PbHgRb$_{2}$ [Cmcm] by r²SCAN -> mean net atomic charge of Rb from Bader analysis 0.70 e, mean net atomic charge of Hg from Bader analysis -0.54 e, mean net atomic charge of Pb from Bader analysis -0.87 e
CuCeRb$_{2}$Cl$_{8}$ [P$\bar{1}$] by r2SCAN+rVV10 shifted to the HSE06 gap -> RI at 589 nm (vibration direction 18° from a) 1.76, refractive index at 589 nm in a direction 35° from the b axis 1.88, n(589 nm) nearly ⊥ ab 1.96
cesium tetrathioarsenate [I$\bar{4}$3m] by r2SCAN+rVV10 -> distance to the convex hull 78 meV atom⁻¹, cohesion energy 3.25 eV atom⁻¹, ρ 3.54 g cm⁻³
MoSeS [P-3m1] by r2SCAN+rVV10 -> energy separation between the two highest valence bands 0.61 eV
Hf$_{2}$N$_{2}$S [P6$_{3}$/mmc] by r2SCAN shifted to the HSE06 gap -> calculated energy difference ΔE (absorption onset minus band gap) 2.04 eV, direct-transition absorption onset at α = 10 × 10⁴ cm⁻¹ 4.05 eV, α$_{dir}$(589 nm) 0.00 per μm, theoretical maximum power conversion efficiency of a 0.5 μm thick solar cell from direct absorption 0.4 %
InZn$_{3}$Ni$_{4}$ [R$\bar{3}$m] by r²SCAN -> bare conduction-electron plasma energy E$_{p}$ 5.97 eV, minimum Drude plasma frequency over polarization directions 5.88 eV, lowest plasmon frequency 13.48 eV, LSPR quality factor −ε′/ε″ (λ = 633 nm) 0.53, solar energy absorption of an opaque layer 38 %, luminous transmittance T$_{lum}$ for a 10 nm thin film 42 %
SnCo$_{3}$La$_{2}$ [R$\bar{3}$m] by r²SCAN -> λ$_{dip}$ (reflectance) 670 nm, reflectance at the dip 50 %
Bi2FeTiO6 [Pm] by r2SCAN+U -> electron mass parallel to the c-axis 0.36 m_0, electron effective mass along b 0.42 m_0, m$_{e}$* along a 0.46 m_0
Zn$_{5}$Ni$_{3}$ [Cmmm] by r²SCAN -> ratio of absorption cross-section to particle volume for a small sphere suspended in water at wavelengths of 400 to 700 nm 18 μm²/μm³, ratio of absorption cross-section to particle volume for a small sphere suspended in water at wavelengths of 700 to 1350 nm 5.4 μm²/μm³
SnGeSe2 [P21/m] by r2SCAN+rVV10 -> shortest Ge–Se bond length 2.70 Å, shortest Sn–Se bond length 2.85 Å
Ni$_{11}$Sc$_{3}$Ge$_{4}$ [P6$_{3}$/mmc] by r²SCAN -> DOS at E$_{F}$ 0.78 per eV per atom
CaLi$_{2}$Cs$_{2}$I$_{6}$ [C2/m] by r2SCAN+rVV10 -> enthalpy of formation -1.6 eV atom⁻¹
ZrRhSr$_{2}$O$_{6}$ [C2/m] by r²SCAN -> magnetization M 0.1 μB per atom
CrCaH$_{5}$ [Pnma] by r²SCAN -> magnetization M 0.0 μB per atom
SiSeS [Cmmm] by HSE -> calculated VBM–CBM gap 3.0 eV
Tl3Pr3HfS8 [R-3m] by r2SCAN+rVV10 -> 6s-projected electron count per Tl site in the occupied bands 1.9, occupied Tl 6s band center relative to the valence band maximum -4.34 eV, 6p-projected electron count per Tl site in the occupied bands 0.9, 5d-projected electron count per Pr site in the occupied bands 1.8, 5d-projected electron count per Hf site in the occupied bands 2.5, 3p-projected electron count per S site in the occupied bands 4.7
Bi$_{2}$CeK$_{3}$Se$_{6}$ [C2/m] by r2SCAN+rVV10 -> site-projected magnetic moment of Ce 1.02 μB
C$_{4}$H$_{14}$O$_{6}$P$_{2}$Sn [P2$_{1}$/c] by r2SCAN+rVV10 -> electron effective mass at 10° from the normal to the bc plane 1.2 m_0, electron mass 10° off the c-axis 1.8 m_0, electron effective mass along b 3.3 m_0
Al$_{3}$Zn$_{3}$Ag$_{2}$ [C2/m] by r²SCAN -> 4d-projected electron count per Ag site in the occupied bands 9.8, Ag 4d-band center vs. E$_{F}$ (occupied states) -6.05 eV, 3d-projected electron count per Zn site in the occupied bands 10, Zn 3d-band center vs. E$_{F}$ (occupied states) -8.11 eV, 3p-projected electron count per Al site in the occupied bands 2.8, Al 3p-band center vs. E$_{F}$ (occupied states) -4.24 eV
Y4MnSe7 [Cm] by r2SCAN+rVV10 -> average manganese spin moment with its induced spin polarisation included 5 μB
AgY$_{6}$S$_{5}$ [C2/m] by r²SCAN -> reflectance at 450 nm 46 %, reflectance at 550 nm 62 %, reflectance at 633 nm 67 %, reflectance at 650 nm 68 %
AuIn2Te [Pmn2_1] by r2SCAN+rVV10 -> Fermi-level DOS including spin-orbit effects 0.19 per eV per atom
gadolinium polonide [P$\bar{6}$m2] by r2SCAN+rVV10 -> Re ε$_{r}$ at 633 nm wavelength 9.5, optical dielectric constant (imaginary part, 633 nm) 7.6
Sr3SiAs4 [Pnma] by r2SCAN+rVV10 -> electron effective mass along b 1.1 m_0, m$_{e}$* along a 1.2 m_0, electron mass parallel to the c-axis 2.6 m_0